Computed values

Within RPBE, an ordered alloy with manganese at a site fraction x = 1/8 on the gallium sublattice of GaAs [F4̄3m] (electrically neutral F4̄3m cell of Ga₇MnAs₈, tensile test along [111], fully relaxed apart from the imposed strain) is found to have a true tensile stress (at 15% tensile strain) of 9.42 GPa, a true tensile stress (at 17.5% tensile strain) of 9.25 GPa and a true tensile stress (at 20% tensile strain) of 5.56 GPa.
Within transition-state theory on rev-vdW-DF2 with r2SCAN+rVV10's prefactor, Co adatom on monolayer WSe₂, biaxial tensile strain ε = 3%, single-adatom limit (remark: the same calculation in r2SCAN+rVV10 missed its lab check on barriers; a lower route may have been missed; the adatom is metastable, as it's lower once it enters or rearranges the surface) is found to have a rate per path of hopping in the easiest direction (25 °C) of 0.044 s⁻¹, a rate per path of hopping in the easiest direction (100 °C) of 38 s⁻¹, a rate per path of hopping in the easiest direction (250 °C) of 86000 s⁻¹ and a rate per path of hopping in the easiest direction (400 °C) of 6.2e+06 s⁻¹.
An As atom (bonded to 3 H, and to Hf of the surface) of intact adsorbed AsH3 on hydroxylated (001) surface of monoclinic HfO₂ with 7.6 bridging OH groups per nm² (areal coverage of 0.95 per square nanometer) was studied in r2SCAN ΔSCF on r2SCAN+rVV10 geometries (remark: not checked against measurements), where its core-level As 3d5/2 binding-energy shift (relative to As bonded to 3 H in gaseous AsH3) equals -0.80 eV, its initial-state part of the As 3d5/2 shift (relative to As bonded to 3 H in gaseous AsH3) equals 0.73 eV and its final-state (screening) part of the As 3d5/2 shift (relative to As bonded to 3 H in gaseous AsH3) equals -1.53 eV.
the wet-etch step in which aqueous H₂PO₄⁻ breaks the Si-O bond of the SiO₂ cluster model Si(OSiH₃)(OH)₂-OH (plus 3 explicit H2O, etchant conc. 1 M, proceeding associatively) was studied in ωB97M-V/SMD//B3LYP-D4 (remark: this method missed its lab check), where its gas-phase electronic part of the Gibbs energy barrier at 25 °C equals -135.1 kJ/mol, its continuum solvation part of the Gibbs energy barrier at 25 °C equals 121.8 kJ/mol, its zero-point part of the Gibbs energy barrier at 25 °C equals 2.6 kJ/mol, its thermal enthalpy part of the Gibbs energy barrier at 25 °C equals -2.6 kJ/mol and its entropic (-TΔS) part of the Gibbs energy barrier at 25 °C equals 60.2 kJ/mol.
Within BEEF-vdW on rescaled rev-vdW-DF2 geometries, P occupying an interstitial site under the Si-terminated (021) face of C49-TiSi₂ (axes a < c < b, 1.2 P atoms/nm², most stable site up to 2.37 Å deep) (remark: the same calculation in rev-vdW-DF2 missed its lab check on pure metals; the real surface would probably be partly covered by its own adatoms; a host atom moved far off its site; metastable, as a structure with a displaced host atom lies over 1 eV lower) is found to have an absorption energy (P taken from gaseous PH3 minus 3/2 H2, negative if exothermic) of 2.60 eV and an energy relative to P on the surface of 3.78 eV.
An O atom (bonded to 4 Zn; 3.22 Å from the defect) at interstitial H (charge -1; as H on metal; nearest metals In at 1.8 Å, Zn at 2.7 Å, In at 2.8 Å, Zn at 2.9 Å and Zn at 2.9 Å) in amorphous indium zinc oxide with an atomic In:Zn ratio of 1:5 was studied in r2SCAN meta-GGA (remark: such values missed their lab check; a learned potential made the glass; usually not the lowest form at this charge; includes a lasting rearrangement of the glass), where its quadrupole coupling C_Q of ¹⁷O equals 0.69 MHz and its field-gradient asymmetry η equals 0.79.
The reaction Cu(acac)2 → Cu(acac)* + acac* (dissociative adsorption) on bare Cu(111) (0.88 nm² cell) was studied in rev-vdW-DF2//r2SCAN+rVV10 (remark: not checked against measurements), where its reaction energy (from the separated reactants to the product) equals -1.78 eV.
A Cl atom (in Cl2MoO; bonded to Mo) of reacted MoOCl4 (split into Cl2MoO (on Rh) and 2 × Cl (on Rh)) on bare Rh(111) surface (areal coverage of 1.01 per square nanometer) was studied in r2SCAN ΔSCF on r2SCAN+rVV10 geometries (remark: its lab check passed, but had no case like this; other products may be lower), where its core-level Cl 2p3/2 binding energy (from the Fermi level, calibrated to one measured line) equals 198.19 eV.
Within DD-RSH-CAM, Pd substituting for Al (Pd_Al) in cubic Ga₇AlAs₈ [F4̄3m] (alloy with an ordered atomic arrangement) is found to have a distance from the Pd atom to its nearest neighbour, As (charge +1) of 2.41 Å, a displacement of the Pd atom from the lattice site (charge +1) of 0.03 Å, a distance from the Pd atom to its nearest neighbour, As (charge 0) of 2.40 Å, a displacement of the Pd atom from the lattice site (charge 0) of 0.04 Å, a distance from the Pd atom to its nearest neighbour, As (charge -1) of 2.43 Å and a displacement of the Pd atom from the lattice site (charge -1) of 0.06 Å.
interstitial molecular O₂ in amorphous indium zinc oxide (In:Zn = 1:2) (vs. gas-phase O₂, Fermi level set to the CB edge) was studied in HSE06 (relaxed in HSE06) (remark: a learned potential made the glass; not checked against measurements, and a related check on crystals missed; without dispersion), where its standard deviation over sites beside voids of the formation energy (charge 0) equals 0.50 eV.
A Si–Li defect pair (Si_Ga–Li_Ga) in wurtzite GaN [P6₃mc] (charge +1, spin 1, about C1 symmetry, nucleus: Ga with 4 N at 1.93 to 1.95 Å, 1.95 Å from the atom with the most spin) was studied in DD-PBE0 on HSE06 geometries (remark: the isotropic part lacks core polarization), where its isotropic ⁶⁹Ga hyperfine coupling a equals -47.8 MHz and its axial ⁶⁹Ga hyperfine coupling b (A∥ = a + 2b) equals -0.77 MHz.
Phosphorus trapped by the nickel vacancy in orthorhombic Ni₂Si [Pnma] (energetically most favorable Ni site, P adjacent to 8 Ni, one Si atom leaving its site to form the antisite Si_Ni) was studied in r2SCAN meta-GGA (remark: rough, from a coarse k-mesh), where its relaxation volume equals 3.2 Å³.
Within optB88-vdW//rev-vdW-DF2, the elementary step CHCCHCC* + * → CHCCHC* + C* on Ir(100) (remark: the same calculation in rev-vdW-DF2 missed its lab check) is found to have an activation barrier from the adsorbed reactant of 1.30 eV.
An In atom (neighbours O at 2.09, 2.09, 2.13, 2.15, 2.29 and 2.48 Å; nearest metal Zn at 2.98 Å; 3.23 Å from the defect) at interstitial H (charge +1; as a hydroxyl; nearest metals In at 2.7 Å, Zn at 2.7 Å, Zn at 2.8 Å, In at 2.8 Å and In at 2.9 Å) in a-In–Ga–Zn–O with cation ratio In:Ga:Zn = 4:1:1 was studied in HSE06 ΔSCF on r2SCAN geometries (remark: not checked against measurements; a learned potential made the glass; without the cell's charged background, about 0.2 eV higher per unit of positive charge), where its core-level In 3d binding-energy shift (relative to its element's mean in the defect-free film) equals -0.02 eV.
One triplet O2 molecule in amorphous GeS2 was studied in r2SCAN+rVV10 (remark: not checked against measurements; a learned potential made the glass; the search can miss sites where the gas takes an electron or reacts; in some cells one of the path's saddles is unconfirmed, so the barrier may be too low, or the top is approximate, as no saddle converged), where its barrier to permeation (highest point of the easiest path through the glass, relative to the free gas, median over 5 cells) equals 0.29 eV, its barrier to permeation with zero-point energy (highest point of the easiest path through the glass, relative to the free gas, median over 5 cells) equals 0.32 eV, its barrier to diffusion (highest point of the easiest path through the glass, relative to the lowest site, median over 5 cells) equals 0.51 eV and its barrier to diffusion with zero-point energy (highest point of the easiest path through the glass, relative to the lowest site, median over 5 cells) equals 0.52 eV.
Within ωB97X-D3(BJ), the gas-phase abstraction Rh(EtCp)(cod) + CH3 → Rh(cyclo[CH2CH2CHCHCH2CHCHCH])(EtCp) + CH4 (cod: 1,5-cyclooctadiene) is found to have a C-H distance (new bond in the second product) of 1.10 Å, a C-H Mayer bond order (new bond in the second product) of 1.00 and a Hirshfeld charge on the C in the second product of -0.17 e.